Simulation summary

Compound  Space group  Case  Functional  Remark  Result
AlNbO4  P2/c  -  HISS  -  calculated band gap 5.74 eV
ZnMg2O3  I4/mmm  -0.8% uniaxial deformation along [001]  AM05  -  volume 9.6 Å³ per atom
Cr2V  Fd-3m  -  DFT-r2SCAN  without LO-TO splitting  top optical phonon 466 cm⁻¹
CoNi3  R-3m  -  EAM (force field)  -  volume 11.1 Å³ per atom
BaAgIn2  R3m  -  DFT-PBEsol  without LO-TO splitting  top optical phonon 153 cm⁻¹
TaGe  I41md  -  DFT-HSE06  -  volume 17.7 Å³ per atom
Rb3FrI4  Cmmm  -  DFT-PBEsol  -  bulk modulus 11 GPa
Sn3AlTa2  Fmm2  -  DFT-PBEsol  -  energy of formation 0.02 eV per atom
PtTaSe3Te  Cm  -  vdW-DF-cx  -  volume 23.2 Å³ per atom
H4PbNCl3  R3  -  DFT-PBEsol  -  volume 18.9 Å³ per atom
Cu2LaSrAs2  P-3m1  -  PET-OMat-S (machine-learned potential)  -  bulk modulus 69 GPa
HfPtSSe3  P3m1  +4.5% biaxial strain in the (0001) plane  r2SCAN+D3(BJ)  -  volume 24.0 Å³ per atom
LiKO  P4/nmm  -  DFT-HSE06  -  calculated smallest direct gap 4.532 eV
Cs2CaH2F2  I4/mmm  at 4 GPa  DFT-PBEsol  -  calculated smallest direct gap 3.282 eV
Zr2NbCN2  Imm2  with the lattice vectors of HfZr2CN2  DFT (LDA)  -  density of states within about 0.2 eV of the Fermi level 0.334 states/eV per atom
ordered Ge0.25Si0.75  I-42d  -  DFT-HSE06  -  volume 20.7 Å³ per atom
NbTi2ZrN4  R3m  -  DFT-r2SCAN  -  volume 10.4 Å³ per atom
Zn3Co6Si2Ge  Cmmm  -  DFT-PBEsol  doubtful: it relaxed to a cell whose proportions differ from the given one's by over 8%  volume 11.0 Å³ per atom
SnY6GeC2  Fm-3m  -  DFT-HSE06  -  bulk modulus 88 GPa
ordered Ga0.25Sc0.75N  C2/m  -  DFT-HSE06  -  calculated band gap 1.64 eV
Cu2CaO4  I41/a  -  AM05  -  energy of formation -1.31 eV per atom
ordered Mg0.75Hg0.25O  P4/nmm  -  DFT-PBEsol  -  lowest optical phonon at the zone centre (negative if imaginary) -106.8 cm⁻¹
ScGaBi2S6  Pm  -  PBE0  -  shear modulus (Hill average) 17.37 GPa; Young's modulus (Hill average) 44.40 GPa; highest zone-centre vibration of the computed cell 363.8 cm⁻¹; energy of mixing from ScBiS3 and GaBiS3 in the P21/m structure 23.13 meV/atom; Poisson's ratio (Hill average) 0.278; longitudinal speed of sound in a polycrystal 3.443 km/s
TaLaBa2O6  R-3  -  B3LYP  -  calculated smallest direct gap 5.557 eV